Formula & Space group & System & Method & Result \\
\hline
(111)-oriented Cr3Si-type Nb$_3$Rh surface & - & outermost layer 3 Nb, subsurface Rh and, on the other side, outermost layer Rh, subsurface 3 Nb & r2SCAN meta-GGA & mean surface energy 2.66 J/m²; mean tensile surface stress averaged over directions 2.7 N/m \\
Ba2Mg3In5 & P-4m2 & (001) surface, ending in half a plane of Ba over In & r2SCAN meta-GGA & mean surface energy 0.82 J/m²; mean tensile surface stress averaged over directions 0.1 N/m \\
(110)-oriented inverse spinel triiron tetraoxide surface & - & outermost layer FeO$_2$, subsurface Fe$_2$O$_2$ and, on the other side, outermost layer Fe$_2$O$_2$, subsurface FeO$_2$ & r2SCAN meta-GGA & mean surface energy 1.24 J/m²; mean tensile surface stress averaged over directions -0.7 N/m \\
(10$\bar{1}$1)-oriented Ti$_5$Si$_3$B surface & No. 193 & outermost layer TiSi, subsurface TiSi and TiSi and, on the other side, outermost layer Ti$_2$B, subsurface TiSi & r2SCAN meta-GGA & mean surface energy 2.44 J/m²; mean tensile surface stress averaged over directions 1.3 N/m \\
(112)-oriented BaAuSn$_3$ surface & No. 107 & outermost layer Au, subsurface BaSn$_2$ and, on the other side, outermost layer Sn, subsurface BaSn$_2$ & r2SCAN meta-GGA & mean surface energy 0.48 J/m²; mean tensile surface stress averaged over directions 0.9 N/m \\
(001)-oriented Ca$_2$PdAuAl$_4$ surface & No. 38 & outermost layer Ca, subsurface 2 Al and Pd and, on the other side, outermost layer Ca, subsurface 2 Al and Au & r2SCAN meta-GGA & mean surface energy 0.90 J/m²; mean tensile surface stress averaged over directions 0.2 N/m \\
(010)-oriented Ni$_4$Sn$_3$Sb surface & No. 25 & outermost layer 2 Ni, subsurface SnSb and, on the other side, outermost layer 2 Sn, subsurface 2 Ni & r2SCAN meta-GGA & mean surface energy 1.77 J/m²; mean tensile surface stress averaged over directions 0.3 N/m \\
(33$\bar{1}$)-oriented Mg$_2$CdTe$_3$ surface & No. 9 & outermost layer Mg$_2$CdTe$_3$, subsurface Mg$_2$CdTe$_3$ & r2SCAN+rVV10 & mean surface energy 0.44 J/m²; mean tensile surface stress averaged over directions 0.2 N/m \\
(100)-oriented half-Heusler ScPtSb surface & - & outermost layer Pt, subsurface ScSb and, on the other side, outermost layer ScSb, subsurface Pt & r2SCAN meta-GGA & mean surface energy 1.52 J/m²; mean tensile surface stress averaged over directions 0.4 N/m \\
(111)-oriented SmRh$_3$B surface & No. 221 & outermost layer B, subsurface SmRh$_3$ and, on the other side, outermost layer SmRh$_3$, subsurface B & r2SCAN meta-GGA & mean surface energy 2.12 J/m²; mean tensile surface stress averaged over directions 1.9 N/m \\
Y5Cu3 & P4/mmm & (100) surface, ending in Y2Cu2 over Y3Cu and, on the other side, ending in Y3Cu over Y2Cu2 & r2SCAN meta-GGA & mean surface energy 1.34 J/m²; mean tensile surface stress averaged over directions 0.7 N/m \\
(110)-oriented SrZn$_{11}$ surface & No. 141 & outermost layer SrZn, subsurface 2 Zn and, on the other side, outermost layer 2 Zn, subsurface 2 Zn and 2 Zn & r2SCAN meta-GGA & mean surface energy 1.09 J/m²; mean tensile surface stress averaged over directions 1.0 N/m \\
Ca3Ir3Zn & Cmcm & (001) surface, ending in CaIr over Ca and, on the other side, ending in Ca over Ir & r2SCAN meta-GGA & mean surface energy 1.34 J/m²; mean tensile surface stress averaged over directions 0.5 N/m \\
(001)-oriented Cu$_2$HgGeTe$_3$S surface & No. 8 & outermost layer half a plane of Cu, subsurface 2 Te and, on the other side, outermost layer half a plane of Cu, subsurface Te & r2SCAN+rVV10 & mean surface energy 0.46 J/m²; mean tensile surface stress averaged over directions 0.1 N/m \\
(10$\bar{1}$1)-oriented Y$_3$ScO$_6$ surface & No. 148 & outermost layer half a plane of Y, subsurface O and O and, on the other side, outermost layer half a plane of Y, subsurface O & r2SCAN meta-GGA & mean surface energy 1.50 J/m²; filled surface states above valence top 0.70 eV; empty surface states below conduction bottom 1.11 eV; mean tensile surface stress averaged over directions 1.2 N/m \\
(110)-oriented Cu$_2$BS$_3$ surface & No. 9 & outermost layer half a plane of CuS, subsurface Cu and, on the other side, outermost layer half a plane of CuS, subsurface CuS and S & r2SCAN meta-GGA & mean surface energy 0.62 J/m²; mean tensile surface stress averaged over directions 0.4 N/m \\
(31$\bar{3}$)-oriented La$_2$Ti$_3$O$_9$ surface & No. 12 & outermost layer half a plane of O, subsurface La$_2$Ti$_3$O$_3$ & r2SCAN meta-GGA & mean surface energy 1.10 J/m²; mean tensile surface stress averaged over directions 0.3 N/m \\
(0001)-oriented GaAl$_2$C surface & No. 194 & outermost layer Al, subsurface C and, on the other side, outermost layer Ga, subsurface Al & r2SCAN meta-GGA & mean surface energy 1.66 J/m²; mean tensile surface stress averaged over directions 0.3 N/m \\
(101)-oriented TaNbSi$_2$As$_2$ surface & No. 99 & outermost layer half a plane of As, subsurface Si and, on the other side, outermost layer half a plane of As, subsurface As & r2SCAN meta-GGA & mean surface energy 1.97 J/m²; mean tensile surface stress averaged over directions 2.4 N/m \\
(10$\bar{1}$1)-oriented LaTiGe$_3$ surface & No. 194 & outermost layer half a plane of Ge, subsurface Ti and, on the other side, outermost layer half a plane of Ge, subsurface Ge & r2SCAN meta-GGA & mean surface energy 1.36 J/m²; mean tensile surface stress averaged over directions 1.1 N/m \\
(111)-oriented LaTi$_2$Al$_{20}$ surface & No. 227 & outermost layer 3 Al, subsurface TiAl$_3$ and, on the other side, outermost layer La, subsurface 3 Al & r2SCAN meta-GGA & mean surface energy 1.15 J/m²; mean tensile surface stress averaged over directions 2.1 N/m \\
ZrNiGa & P-62m & (0001) surface, ending in Ni2Ga3 over Zr3Ni and, on the other side, ending in Zr3Ni over Ni2Ga3 & r2SCAN meta-GGA & mean surface energy 2.14 J/m²; mean tensile surface stress averaged over directions 1.9 N/m \\
(110)-oriented TiNb$_5$Ir$_2$ surface & No. 115 & outermost layer 2 Nb, subsurface 2 Ir and, on the other side, outermost layer TiNb, subsurface 2 Nb & r2SCAN meta-GGA & mean surface energy 2.88 J/m²; mean tensile surface stress averaged over directions 2.2 N/m \\
(101)-oriented CH$_3$NH$_3$AsO$_2$·H$_2$O surface & No. 4 & outermost layer half a plane of H, subsurface 2 H, N (out of HN) and C and, on the other side, outermost layer H (out of HN), subsurface O, half a plane of H, 2 H, O, 2 H, HN and C & r2SCAN+rVV10 & mean surface energy 0.24 J/m²; filled surface states above valence top 0.10 eV; mean tensile surface stress averaged over directions 0.1 N/m \\